Formula	Space group	Method	Result
Ni₂GaSi₃	C222₁, #20	r²SCAN	elastic stiffness C44 105 GPa; elastic stiffness C55 91.1 GPa; elastic stiffness C66 101 GPa
Ti₂PdPtZn₄	P4̄m2, #115	r²SCAN	elastic stiffness C11 237 GPa; elastic stiffness C12 68.6 GPa; elastic stiffness C13 148 GPa; elastic stiffness C33 158 GPa; elastic stiffness C44 86.3 GPa; elastic stiffness C66 8.3 GPa
FeNi₆Cu	P4/mmm, #123	r²SCAN	elastic stiffness C11 282 GPa; elastic stiffness C12 172 GPa; elastic stiffness C13 173 GPa; elastic stiffness C33 281 GPa; elastic stiffness C44 139 GPa; elastic stiffness C66 140 GPa
PrCoGe2	Cmcm	r²SCAN	elastic stiffness C11 161 GPa; elastic stiffness C12 56.8 GPa; elastic stiffness C13 57.3 GPa; elastic stiffness C22 142 GPa; elastic stiffness C23 80.2 GPa; elastic stiffness C33 180 GPa
Fe₂O(PO₄)	C2/c, #15	r2SCAN+U	elastic stiffness C11 287 GPa; elastic stiffness C12 138 GPa; elastic stiffness C13 115 GPa; elastic stiffness C22 278 GPa; elastic stiffness C23 112 GPa; elastic stiffness C33 218 GPa
CaRh₂Ga₃	Cmcm, #63	r²SCAN	elastic stiffness C44 56.8 GPa; elastic stiffness C55 27.1 GPa; elastic stiffness C66 31.4 GPa
Pt₃Cu₃Zn₂	Pmmm, #47	r²SCAN	elastic stiffness C11 263 GPa; elastic stiffness C12 154 GPa; elastic stiffness C13 170 GPa; elastic stiffness C22 260 GPa; elastic stiffness C23 166 GPa; elastic stiffness C33 217 GPa
GaCrF₃	P1̄, #2	r2SCAN+U+rVV10	elastic stiffness C24 -7.4 GPa; elastic stiffness C25 -2.9 GPa; elastic stiffness C26 -1.3 GPa; elastic stiffness C34 -0.4 GPa; elastic stiffness C35 -10.9 GPa; elastic stiffness C36 -3.7 GPa
Zr6Ga3C2N	C2/m	r²SCAN	elastic stiffness C44 92.0 GPa; elastic stiffness C55 90.6 GPa; elastic stiffness C66 105 GPa; elastic stiffness C15 -39.8 GPa; elastic stiffness C25 40.2 GPa; elastic stiffness C35 0.5 GPa
Ni₂CuSi₄	R3̄m, #166	r²SCAN	elastic stiffness C11 245 GPa; elastic stiffness C12 136 GPa; elastic stiffness C13 70.1 GPa; elastic stiffness C33 324 GPa; elastic stiffness C44 58.1 GPa; elastic stiffness C14 0.9 GPa
C₆H₅NO₅S	P1̄, #2	r2SCAN+rVV10	elastic stiffness C44 7.0 GPa; elastic stiffness C55 18.1 GPa; elastic stiffness C66 18.7 GPa; elastic stiffness C14 1.0 GPa; elastic stiffness C15 13.1 GPa; elastic stiffness C16 -3.6 GPa
La₅Ga₄	C2/m, #12	r²SCAN	elastic stiffness C11 70.0 GPa; elastic stiffness C12 36.0 GPa; elastic stiffness C13 26.7 GPa; elastic stiffness C22 85.2 GPa; elastic stiffness C23 33.1 GPa; elastic stiffness C33 81.1 GPa